FePO4 (space group C2221), start: r²SCAN by G0W0@r²SCAN => band gap by G0W0 from r2SCAN 4.94 eV, least direct gap within one spin by G0W0 from r2SCAN 4.94 eV, splitting of the conduction edge between the spins by G0W0 from r2SCAN 0.00 eV, splitting of the valence edge between the spins by G0W0 from r2SCAN 0.00 eV